{"compound": "AuCuSn2", "space_group": "P-3m1", "method": "PET-MAD-S 1.6 (machine-learned potential)", "C44 [GPa]": 30.79}
{"compound": "purple plague (AuAl2)", "space_group": "Fm-3m", "system": "on the lattice of AuGa2", "method": "r2SCAN+D4", "C44 [GPa]": 55.75, "ν (Hill average)": 0.308, "longitudinal sound velocity vl (polycrystalline) [km/s]": 4.608, "aggregate shear-wave velocity VS [km/s]": 2.425, "Debye temperature derived from elastic moduli [K]": 304.4, "measured": "unstrained AuAl2 (Fm-3m): Debye temperature 192 K (from 197Au recoil-free fraction, Mössbauer recoil-free fraction)"}
{"compound": "Fe2Mn", "space_group": "P-3m1", "method": "PET-OMat-S (machine-learned potential)", "remark": "not the ground state", "C44 [GPa]": 52.01}
{"compound": "LiAg2Ga", "space_group": "No. 225", "method": "DFT (PBEsol)", "C44 [GPa]": 58.93, "ν (Hill average)": 0.335}